Ba2BiNbO6 in Pmm2 by DFT (PBE) (remark: doubtful) => electron effective mass m* 2.72 m_0